Simulation summary

With SCAN+rVV10, we obtain for a substitutional chlorine impurity at the selenium site (Cl(Se)) in BaAg2SiSe2Te2 in C2 (1 in 8) (remark: doubtful: it includes the strain energy of another functional's geometry) a ΔE_sub of 0.43 eV.
Calculations on a (010)-oriented slab of ScAlO3 (about 8 Å thick (on the ordered crystal's own axes), with Ga for the outermost Sc) with HISS+SOC yield an E_vac − E_VBM of 8.04 eV.
Calculations on In2Al2Ga2Te5Se in Cm with PET-OMAD-S+D3(BJ) (machine-learned potential) yield an incompressibility of 31 GPa.
Calculations on a neutral Mn-on-Pd antisite (next to 2 Mn and 10 Pd) in MnPd8 in I4/mmm (27-atom cell, Mn-rich) with MACE-MPA-0 (machine-learned potential) yield an energy of formation of -0.88 eV.
With PET-OMat-S (machine-learned potential), we obtain for a neutral Ca vacancy (next to 4 Ca and 12 Ni) in Ca3LaNi8 in R3m (36-atom cell, from the pure elements) an energy of formation of 0.91 eV.
Calculations on LiSrP (11-20) in P-6m2 (6.4 Å film) with r2SCAN+D4+SOC yield an electron affinity χ of 2.79 eV.
With GGA-PBEsol, we obtain for Y2Co2Ga in Cmmm an electronic DOS in a window of about ±0.2 eV centered on the Fermi energy of 0.990 states/eV per atom, a spin polarisation of the electronic states near the Fermi level of -5.29 %, a G_Hill of 40.34 GPa, an aggregate Young's modulus Y (VRH) of 105.3 GPa, a highest spin magnetic moment among all atomic sites of 0.320 μB and a polycrystalline Poisson's ratio ν (Hill average) of 0.305.
With r²SCAN, we obtain for Ag5Cu3 (100) in I4mm (9.9 Å film) an average distance from each atom to its closest neighbor of 2.615 Å, a film thickness (nucleus to nucleus) of 8.086 Å and a min. internuclear distance of 2.429 Å.
With r²SCAN, we obtain for a substitutional antimony impurity at the zinc site (Sb(Zn)) in Cu2ZnSiSe4 in Pmn21 (1 in 4) a ΔE_sub of 2.87 eV.
With r²SCAN, we obtain for Nb4W2SiGe3 in Amm2 a cell volume per atom of 15.9 Å^3/atom.
Calculations on Zr6RuIn2 in P-62m with HSE yield an electronic DOS in a window of about ±0.4 eV centered on the Fermi energy of 0.839 states/eV per atom, a G_Hill of 41.39 GPa, an aggregate Young's modulus Y (VRH) of 109.7 GPa, a C11 of 153.7 GPa, a C12 of 94.57 GPa and a C13 of 69.73 GPa.
With HSE, we obtain for Mg4PtCu (100) in I422 (9.6 Å film) (remark: doubtful: it includes the strain energy of another functional's geometry) a specific surface energy of 1.16 J/m2.
With LDA, we obtain for Mg4Rh2Ag3 (10-10) in P-3m1 (15.4 Å film) an electronic DOS in a window of about ±0.2 eV centered on the Fermi energy of 0.374 states/eV per atom.
With r²SCAN, we obtain for a substitutional indium impurity at the yttrium site (In(Y)) in Y2C3N6 in R-3c (1 in 8) a ΔE_sub of 5.08 eV.
With HSE, we obtain for the (11-20) surface of BaSrZnAl in R3m (8.9 Å film) a work function Φ of 2.81 eV.
With TM, we obtain for CaZnSn in F-43m an electronic DOS in a window of about ±0.2 eV centered on the Fermi energy of 0.141 states/eV per atom.